Crystal, Space group, Functional, Mass density [g/cc], Average nearest-neighbor distance [angstrom], a-axis lattice constant [angstrom], Unit-cell edge length b [angstrom], Lattice parameter c [angstrom], Conventional unit cell angle β [deg]
Cs6GaBAs4, C2, r2SCAN, 3.818, 2.827, 10.56, 10.10, 10.19, 109.6